We ran ωB97M(2)//PBE0-D3(BJ) on the gas-phase reaction SnCl2(OiPr)2 → SnCl(OiPr)2 + Cl and found that its bond dissociation enthalpy at 298 K is 365.3 kJ/mol.